Relaxed structures from a DFT study of H on N's site at the threading edge (a-type) dislocation in AlN (P63mc)

They can include metastable forms and reference structures, such as a clean host or a free molecule. Learned potentials proposed many of the starting structures, and made any amorphous part.

The defect in the perfect supercell (Al336HN335), relaxed in r2SCAN:
672
Lattice="17.088 -18.8346 0 20.1949 18.8346 0 0 0 9.9566" pbc="T T T"
Al 3.043 1.752 -0.001
Al 1.556 -0.857 0.077
N 17.081 -17.035 1.899
N 15.526 -14.345 1.879
N 18.642 -14.343 1.873
N 21.756 -14.346 1.879
N 10.874 -11.661 1.883
N 13.979 -11.659 1.882
N 17.087 -11.66 1.882
N 20.195 -11.66 1.882
N 23.303 -11.659 1.882
N 9.32 -8.97 1.885
N 12.427 -8.969 1.884
N 15.534 -8.97 1.883
N 18.641 -8.97 1.883
N 21.748 -8.97 1.883
N 24.855 -8.97 1.883
N 7.767 -6.28 1.887
N 10.874 -6.279 1.885
N 13.981 -6.279 1.884
N 17.088 -6.279 1.884
N 20.195 -6.279 1.884
N 23.302 -6.279 1.884
N 26.409 -6.279 1.884
N 29.516 -6.28 1.885
N 6.214 -3.591 1.889
N 9.32 -3.589 1.885
N 12.427 -3.589 1.884
N 15.534 -3.589 1.884
N 18.641 -3.589 1.884
N 21.748 -3.589 1.884
N 24.855 -3.589 1.884
N 27.962 -3.589 1.884
N 31.069 -3.589 1.885
N 4.658 -0.905 1.883
N 7.767 -0.899 1.883
N 10.874 -0.898 1.884
N 13.981 -0.898 1.884
N 17.088 -0.898 1.884
N 20.195 -0.898 1.884
N 23.302 -0.898 1.884
N 26.409 -0.898 1.884
N 29.516 -0.898 1.883
N 32.623 -0.899 1.882
N 35.732 -0.905 1.882
N 3.115 1.799 1.904
N 6.214 1.792 1.869
N 9.32 1.792 1.881
N 12.427 1.792 1.883
N 15.534 1.793 1.884
N 18.641 1.793 1.885
N 21.748 1.793 1.885
N 24.855 1.793 1.884
N 27.962 1.793 1.883
N 31.069 1.792 1.88
N 34.175 1.792 1.867
N 7.767 4.482 1.882
N 10.874 4.483 1.883
N 13.981 4.483 1.884
N 17.088 4.483 1.885
N 20.195 4.484 1.886
N 23.302 4.483 1.885
N 26.409 4.483 1.885
N 29.515 4.483 1.883
N 32.622 4.482 1.881
N 9.321 7.173 1.883
N 12.427 7.174 1.884
N 15.534 7.174 1.886
N 18.641 7.174 1.887
N 21.748 7.174 1.887
N 24.855 7.174 1.886
N 27.962 7.174 1.885
N 10.874 9.864 1.884
N 13.981 9.864 1.886
N 17.088 9.864 1.887
N 20.195 9.865 1.889
N 23.302 9.865 1.889
N 26.409 9.864 1.887
N 15.534 12.555 1.887
N 18.641 12.553 1.89
N 21.748 12.555 1.894
N 24.856 12.553 1.89
N 17.088 15.244 1.888
N 20.192 15.238 1.896
N 23.305 15.238 1.896
N 1.554 -0.946 1.969
Al 1.554 0.88 2.441
Al 13.981 -15.249 2.468
Al 17.085 -15.231 2.456
Al 20.197 -15.232 2.458
Al 12.427 -12.558 2.471
Al 15.532 -12.555 2.472
Al 18.641 -12.554 2.471
Al 21.75 -12.555 2.472
Al 10.874 -9.867 2.473
Al 13.98 -9.866 2.473
Al 17.087 -9.866 2.472
Al 20.195 -9.867 2.472
Al 23.302 -9.866 2.472
Al 26.408 -9.867 2.473
Al 9.321 -7.177 2.475
Al 12.427 -7.176 2.474
Al 15.534 -7.176 2.473
Al 18.641 -7.176 2.473
Al 21.748 -7.176 2.473
Al 24.855 -7.176 2.473
Al 27.962 -7.176 2.474
Al 4.662 -4.49 2.482
Al 7.768 -4.487 2.476
Al 10.874 -4.486 2.474
Al 13.981 -4.486 2.473
Al 17.088 -4.486 2.473
Al 20.195 -4.486 2.473
Al 23.302 -4.486 2.473
Al 26.408 -4.486 2.473
Al 29.515 -4.486 2.474
Al 3.118 -1.813 2.503
Al 6.215 -1.797 2.474
Al 9.321 -1.795 2.473
Al 12.427 -1.795 2.473
Al 15.534 -1.795 2.473
Al 18.641 -1.795 2.473
Al 21.748 -1.795 2.473
Al 24.855 -1.795 2.473
Al 27.962 -1.795 2.473
Al 31.069 -1.795 2.473
Al 34.174 -1.797 2.473
Al 4.673 0.888 2.461
Al 7.767 0.896 2.467
Al 10.874 0.896 2.472
Al 13.981 0.896 2.473
Al 17.088 0.896 2.474
Al 20.195 0.896 2.474
Al 23.302 0.896 2.474
Al 26.409 0.896 2.473
Al 29.516 0.896 2.471
Al 32.622 0.896 2.466
Al 35.718 0.889 2.457
Al 6.213 3.585 2.469
Al 9.32 3.586 2.471
Al 12.427 3.586 2.473
Al 15.534 3.586 2.474
Al 18.641 3.586 2.474
Al 21.748 3.586 2.475
Al 24.855 3.586 2.474
Al 27.962 3.586 2.473
Al 31.069 3.586 2.471
Al 7.767 6.277 2.471
Al 10.874 6.277 2.473
Al 13.981 6.277 2.474
Al 17.088 6.277 2.475
Al 20.195 6.277 2.476
Al 23.302 6.277 2.475
Al 26.409 6.277 2.474
Al 29.515 6.277 2.473
Al 12.427 8.967 2.474
Al 15.534 8.967 2.475
Al 18.641 8.968 2.477
Al 21.748 8.968 2.478
Al 24.855 8.968 2.477
Al 27.962 8.967 2.475
Al 13.981 11.658 2.475
Al 17.087 11.657 2.477
Al 20.194 11.658 2.48
Al 23.302 11.658 2.48
Al 26.409 11.657 2.477
Al 15.534 14.348 2.476
Al 18.639 14.345 2.481
Al 21.748 14.348 2.486
Al 20.184 17.022 2.502
N 17.084 -15.228 4.346
N 20.197 -15.229 4.348
N 4.685 0.884 4.347
N 35.704 0.883 4.343
N 13.981 -15.249 4.37
N 12.427 -12.557 4.371
N 15.532 -12.555 4.372
N 18.641 -12.555 4.372
N 21.75 -12.555 4.372
N 10.874 -9.867 4.373
N 13.98 -9.866 4.373
N 17.087 -9.866 4.372
N 20.195 -9.866 4.372
N 23.302 -9.866 4.372
N 26.409 -9.867 4.373
N 9.32 -7.176 4.375
N 12.427 -7.176 4.373
N 15.534 -7.176 4.373
N 18.641 -7.176 4.373
N 21.748 -7.176 4.373
N 24.855 -7.176 4.373
N 27.962 -7.177 4.374
N 4.659 -4.485 4.383
N 7.767 -4.487 4.376
N 10.874 -4.486 4.374
N 13.981 -4.486 4.373
N 17.088 -4.486 4.373
N 20.195 -4.486 4.373
N 23.302 -4.486 4.373
N 26.408 -4.486 4.373
N 29.515 -4.486 4.374
N 3.113 -1.796 4.4
N 6.217 -1.798 4.374
N 9.322 -1.796 4.373
N 12.428 -1.795 4.373
N 15.535 -1.795 4.373
N 18.641 -1.795 4.373
N 21.748 -1.795 4.373
N 24.855 -1.795 4.373
N 27.961 -1.795 4.373
N 31.067 -1.796 4.373
N 34.172 -1.798 4.373
N 1.553 0.906 4.368
N 7.772 0.895 4.368
N 10.876 0.895 4.372
N 13.981 0.896 4.373
N 17.088 0.896 4.374
N 20.195 0.896 4.374
N 23.301 0.896 4.374
N 26.408 0.896 4.373
N 29.514 0.895 4.372
N 32.617 0.895 4.367
N 6.213 3.585 4.37
N 9.321 3.586 4.371
N 12.428 3.586 4.373
N 15.535 3.586 4.374
N 18.641 3.587 4.375
N 21.748 3.587 4.375
N 24.855 3.587 4.374
N 27.961 3.586 4.373
N 31.068 3.586 4.371
N 7.767 6.277 4.371
N 10.874 6.277 4.373
N 13.981 6.277 4.374
N 17.088 6.277 4.375
N 20.195 6.277 4.376
N 23.301 6.277 4.375
N 26.408 6.277 4.375
N 29.515 6.277 4.373
N 12.428 8.968 4.374
N 15.535 8.968 4.375
N 18.642 8.969 4.377
N 21.748 8.968 4.378
N 24.855 8.968 4.377
N 27.961 8.968 4.375
N 13.981 11.658 4.375
N 17.089 11.659 4.378
N 20.195 11.66 4.38
N 23.301 11.66 4.38
N 26.408 11.659 4.378
N 15.534 14.348 4.376
N 18.642 14.35 4.383
N 21.748 14.352 4.387
N 20.188 17.038 4.399
Al 17.053 -17.028 4.879
Al 1.553 -0.891 4.95
Al 3.14 1.806 4.882
Al 18.641 -14.352 4.955
Al 15.535 -14.348 4.962
Al 21.747 -14.349 4.963
Al 10.874 -11.661 4.962
Al 13.98 -11.66 4.962
Al 17.087 -11.66 4.961
Al 20.195 -11.66 4.961
Al 23.302 -11.66 4.962
Al 9.32 -8.97 4.964
Al 12.427 -8.97 4.963
Al 15.534 -8.97 4.962
Al 18.641 -8.97 4.961
Al 21.748 -8.97 4.962
Al 24.855 -8.97 4.962
Al 7.767 -6.28 4.966
Al 10.874 -6.28 4.963
Al 13.981 -6.28 4.962
Al 17.088 -6.28 4.962
Al 20.195 -6.28 4.962
Al 23.301 -6.28 4.962
Al 26.408 -6.28 4.963
Al 29.515 -6.28 4.963
Al 6.215 -3.59 4.967
Al 9.321 -3.589 4.964
Al 12.428 -3.589 4.963
Al 15.534 -3.589 4.962
Al 18.641 -3.589 4.962
Al 21.748 -3.589 4.962
Al 24.855 -3.589 4.963
Al 27.962 -3.589 4.963
Al 31.068 -3.589 4.963
Al 4.669 -0.899 4.967
Al 7.77 -0.899 4.961
Al 10.875 -0.898 4.962
Al 13.981 -0.898 4.962
Al 17.088 -0.898 4.963
Al 20.195 -0.898 4.963
Al 23.301 -0.898 4.963
Al 26.408 -0.898 4.962
Al 29.514 -0.898 4.962
Al 32.62 -0.898 4.96
Al 35.72 -0.899 4.965
Al 6.222 1.792 4.957
Al 9.323 1.792 4.96
Al 12.428 1.793 4.962
Al 15.535 1.793 4.963
Al 18.641 1.793 4.963
Al 21.748 1.793 4.963
Al 24.855 1.793 4.963
Al 27.961 1.793 4.962
Al 31.066 1.793 4.96
Al 34.167 1.792 4.956
Al 7.767 4.483 4.96
Al 10.874 4.483 4.962
Al 13.981 4.483 4.963
Al 17.088 4.484 4.964
Al 20.195 4.484 4.964
Al 23.302 4.484 4.964
Al 26.408 4.483 4.963
Al 29.515 4.483 4.962
Al 32.622 4.484 4.959
Al 9.32 7.174 4.962
Al 12.427 7.174 4.963
Al 15.534 7.174 4.964
Al 18.641 7.174 4.965
Al 21.748 7.174 4.965
Al 24.855 7.174 4.965
Al 27.962 7.174 4.963
Al 10.874 9.864 4.963
Al 13.981 9.864 4.964
Al 17.088 9.865 4.966
Al 20.195 9.866 4.967
Al 23.301 9.865 4.967
Al 26.408 9.865 4.966
Al 15.534 12.555 4.966
Al 18.642 12.556 4.97
Al 21.748 12.557 4.971
Al 24.855 12.556 4.97
Al 17.086 15.245 4.967
Al 20.194 15.246 4.981
Al 23.302 15.246 4.981
N 17.011 -17.026 6.75
N 3.179 1.807 6.755
N 15.54 -14.353 6.864
N 18.641 -14.365 6.858
N 21.742 -14.354 6.865
N 10.874 -11.661 6.862
N 13.981 -11.661 6.862
N 17.089 -11.663 6.86
N 20.193 -11.663 6.86
N 23.301 -11.662 6.862
N 9.32 -8.97 6.864
N 12.427 -8.97 6.862
N 15.535 -8.971 6.862
N 18.641 -8.971 6.861
N 21.747 -8.971 6.862
N 24.855 -8.971 6.862
N 7.766 -6.279 6.865
N 10.874 -6.28 6.863
N 13.981 -6.28 6.862
N 17.088 -6.28 6.862
N 20.195 -6.28 6.862
N 23.301 -6.28 6.862
N 26.409 -6.28 6.863
N 29.516 -6.28 6.864
N 6.213 -3.588 6.867
N 9.32 -3.589 6.864
N 12.427 -3.589 6.863
N 15.534 -3.589 6.862
N 18.641 -3.589 6.862
N 21.748 -3.589 6.862
N 24.855 -3.589 6.863
N 27.962 -3.589 6.863
N 31.069 -3.589 6.864
N 4.663 -0.898 6.865
N 7.768 -0.899 6.861
N 10.874 -0.899 6.862
N 13.981 -0.898 6.862
N 17.088 -0.898 6.863
N 20.195 -0.898 6.863
N 23.302 -0.898 6.863
N 26.408 -0.898 6.862
N 29.515 -0.899 6.862
N 32.621 -0.899 6.861
N 35.726 -0.898 6.864
N 1.553 -0.831 6.886
N 6.224 1.792 6.858
N 9.323 1.792 6.861
N 12.428 1.792 6.862
N 15.534 1.793 6.863
N 18.641 1.793 6.863
N 21.748 1.793 6.863
N 24.855 1.793 6.863
N 27.961 1.793 6.862
N 31.066 1.792 6.86
N 34.164 1.792 6.857
N 7.767 4.483 6.859
N 10.874 4.483 6.862
N 13.981 4.484 6.863
N 17.088 4.484 6.864
N 20.195 4.484 6.864
N 23.302 4.484 6.864
N 26.408 4.484 6.863
N 29.515 4.484 6.862
N 32.622 4.484 6.859
N 9.32 7.174 6.862
N 12.427 7.174 6.863
N 15.535 7.175 6.864
N 18.642 7.175 6.865
N 21.748 7.175 6.865
N 24.855 7.175 6.865
N 27.962 7.175 6.863
N 10.874 9.864 6.863
N 13.981 9.865 6.864
N 17.089 9.867 6.866
N 20.195 9.867 6.867
N 23.301 9.867 6.867
N 26.407 9.867 6.866
N 15.535 12.556 6.865
N 18.644 12.562 6.87
N 21.748 12.562 6.871
N 24.852 12.562 6.87
N 17.089 15.247 6.867
N 20.201 15.265 6.88
N 23.295 15.265 6.88
Al 1.55 1.026 7.197
Al 13.982 -15.247 7.444
Al 12.428 -12.558 7.45
Al 15.536 -12.561 7.45
Al 18.641 -12.566 7.445
Al 17.088 -9.869 7.45
Al 20.194 -9.87 7.45
Al 4.667 0.897 7.426
Al 7.771 0.894 7.449
Al 32.618 0.895 7.449
Al 35.721 0.897 7.424
Al 6.212 3.587 7.445
Al 9.32 3.586 7.449
Al 31.069 3.586 7.449
Al 17.093 -15.273 7.456
Al 20.188 -15.273 7.457
Al 21.746 -12.561 7.45
Al 10.874 -9.867 7.452
Al 13.981 -9.868 7.451
Al 23.301 -9.868 7.451
Al 26.408 -9.867 7.451
Al 9.32 -7.176 7.453
Al 12.427 -7.177 7.452
Al 15.535 -7.177 7.451
Al 18.641 -7.177 7.451
Al 21.748 -7.177 7.451
Al 24.855 -7.177 7.451
Al 27.962 -7.177 7.452
Al 4.656 -4.477 7.46
Al 7.766 -4.485 7.455
Al 10.874 -4.486 7.452
Al 13.981 -4.486 7.452
Al 17.088 -4.486 7.451
Al 20.195 -4.486 7.451
Al 23.301 -4.486 7.452
Al 26.408 -4.486 7.452
Al 29.515 -4.486 7.452
Al 3.099 -1.768 7.47
Al 6.214 -1.795 7.454
Al 9.321 -1.795 7.452
Al 12.428 -1.795 7.452
Al 15.534 -1.795 7.452
Al 18.641 -1.795 7.452
Al 21.748 -1.795 7.452
Al 24.855 -1.795 7.452
Al 27.962 -1.795 7.452
Al 31.068 -1.795 7.451
Al 34.175 -1.795 7.454
Al 10.875 0.895 7.451
Al 13.981 0.896 7.452
Al 17.088 0.896 7.452
Al 20.195 0.896 7.452
Al 23.302 0.896 7.452
Al 26.408 0.896 7.452
Al 29.514 0.895 7.451
Al 12.427 3.586 7.451
Al 15.534 3.587 7.452
Al 18.641 3.587 7.453
Al 21.748 3.587 7.453
Al 24.855 3.587 7.452
Al 27.962 3.586 7.451
Al 7.766 6.276 7.45
Al 10.874 6.277 7.451
Al 13.981 6.277 7.452
Al 17.088 6.278 7.453
Al 20.195 6.278 7.454
Al 23.302 6.278 7.454
Al 26.408 6.277 7.453
Al 29.515 6.277 7.451
Al 12.427 8.968 7.452
Al 15.535 8.969 7.454
Al 18.642 8.969 7.455
Al 21.748 8.969 7.456
Al 24.855 8.969 7.455
Al 27.961 8.969 7.453
Al 13.981 11.659 7.454
Al 17.09 11.661 7.456
Al 20.196 11.661 7.458
Al 23.301 11.661 7.458
Al 26.407 11.661 7.456
Al 15.535 14.35 7.454
Al 18.645 14.358 7.46
Al 21.748 14.356 7.466
Al 20.202 17.067 7.469
H 18.627 -16.884 8.551
N 13.982 -15.249 9.344
N 15.535 -12.56 9.35
N 18.641 -12.561 9.345
N 21.746 -12.562 9.35
N 4.614 0.896 9.333
N 7.754 0.895 9.349
N 32.636 0.895 9.348
N 35.778 0.897 9.331
N 6.212 3.585 9.345
N 9.319 3.585 9.349
N 31.07 3.585 9.349
N 17.082 -15.263 9.369
N 20.197 -15.268 9.37
N 12.428 -12.559 9.35
N 10.874 -9.867 9.352
N 13.981 -9.867 9.351
N 17.088 -9.868 9.35
N 20.194 -9.869 9.35
N 23.301 -9.868 9.351
N 26.408 -9.868 9.351
N 9.32 -7.176 9.353
N 12.427 -7.176 9.352
N 15.534 -7.177 9.351
N 18.641 -7.177 9.351
N 21.748 -7.177 9.351
N 24.855 -7.177 9.351
N 27.962 -7.176 9.352
N 4.656 -4.481 9.359
N 7.765 -4.484 9.354
N 10.873 -4.485 9.352
N 13.98 -4.486 9.352
N 17.088 -4.486 9.351
N 20.195 -4.486 9.351
N 23.302 -4.486 9.351
N 26.409 -4.486 9.352
N 29.517 -4.485 9.352
N 3.089 -1.787 9.367
N 6.206 -1.791 9.354
N 9.317 -1.794 9.352
N 12.426 -1.795 9.352
N 15.534 -1.795 9.352
N 18.641 -1.795 9.352
N 21.748 -1.795 9.352
N 24.855 -1.795 9.352
N 27.963 -1.795 9.351
N 31.072 -1.794 9.351
N 34.184 -1.791 9.354
N 10.87 0.896 9.351
N 13.98 0.896 9.352
N 17.087 0.896 9.352
N 20.195 0.896 9.352
N 23.302 0.896 9.352
N 26.41 0.896 9.352
N 29.52 0.896 9.351
N 12.427 3.586 9.351
N 15.534 3.586 9.352
N 18.641 3.587 9.353
N 21.748 3.587 9.353
N 24.855 3.586 9.352
N 27.962 3.586 9.351
N 7.766 6.275 9.35
N 10.874 6.276 9.351
N 13.981 6.277 9.352
N 17.088 6.277 9.353
N 20.195 6.277 9.354
N 23.302 6.277 9.354
N 26.408 6.277 9.353
N 29.515 6.277 9.351
N 12.428 8.968 9.352
N 15.535 8.969 9.354
N 18.642 8.968 9.355
N 21.748 8.968 9.356
N 24.855 8.968 9.355
N 27.961 8.968 9.353
N 13.982 11.659 9.353
N 17.089 11.661 9.355
N 20.195 11.659 9.358
N 23.301 11.659 9.358
N 26.407 11.66 9.355
N 21.748 14.348 9.364
N 15.537 14.351 9.354
N 18.646 14.354 9.359
N 20.214 17.05 9.367
Al 17.155 -17.078 9.95
Al 15.532 -14.355 9.94
Al 18.641 -14.353 9.934
Al 21.749 -14.357 9.94
Al 10.875 -11.661 9.94
Al 13.982 -11.662 9.939
Al 17.088 -11.663 9.938
Al 20.194 -11.663 9.938
Al 23.3 -11.663 9.939
Al 9.32 -8.97 9.942
Al 12.428 -8.97 9.94
Al 15.535 -8.971 9.94
Al 18.641 -8.971 9.939
Al 21.748 -8.971 9.94
Al 24.854 -8.971 9.94
Al 7.766 -6.279 9.944
Al 10.874 -6.279 9.942
Al 13.981 -6.28 9.941
Al 17.088 -6.28 9.94
Al 20.195 -6.28 9.94
Al 23.301 -6.28 9.94
Al 26.408 -6.28 9.941
Al 29.516 -6.279 9.942
Al 6.211 -3.587 9.945
Al 9.319 -3.588 9.942
Al 12.427 -3.589 9.941
Al 15.534 -3.589 9.941
Al 18.641 -3.589 9.941
Al 21.748 -3.589 9.941
Al 24.855 -3.589 9.941
Al 27.962 -3.589 9.941
Al 31.07 -3.588 9.942
Al 4.645 -0.899 9.941
Al 7.762 -0.898 9.94
Al 10.872 -0.898 9.94
Al 13.98 -0.898 9.941
Al 17.088 -0.898 9.941
Al 20.195 -0.898 9.941
Al 23.302 -0.898 9.941
Al 26.409 -0.898 9.941
Al 29.517 -0.898 9.94
Al 32.627 -0.898 9.94
Al 35.746 -0.898 9.94
Al 6.194 1.794 9.928
Al 9.314 1.792 9.938
Al 12.425 1.792 9.94
Al 15.534 1.793 9.941
Al 18.641 1.793 9.941
Al 21.748 1.793 9.941
Al 24.856 1.793 9.941
Al 27.964 1.792 9.94
Al 31.076 1.792 9.937
Al 34.197 1.795 9.927
Al 7.765 4.481 9.938
Al 10.873 4.482 9.94
Al 13.98 4.483 9.941
Al 17.088 4.483 9.942
Al 20.195 4.483 9.942
Al 23.302 4.483 9.942
Al 26.409 4.483 9.941
Al 29.516 4.483 9.94
Al 32.624 4.481 9.938
Al 9.32 7.173 9.94
Al 12.427 7.174 9.941
Al 15.534 7.174 9.942
Al 18.641 7.174 9.943
Al 21.748 7.174 9.944
Al 24.855 7.174 9.943
Al 27.962 7.174 9.941
Al 10.874 9.864 9.941
Al 13.981 9.865 9.942
Al 17.088 9.866 9.944
Al 20.195 9.865 9.945
Al 23.302 9.865 9.945
Al 26.408 9.866 9.944
Al 15.535 12.556 9.944
Al 18.643 12.558 9.946
Al 24.854 12.557 9.946
Al 17.091 15.248 9.945
Al 21.748 12.555 9.95
Al 20.201 15.251 9.952
Al 23.296 15.25 9.953
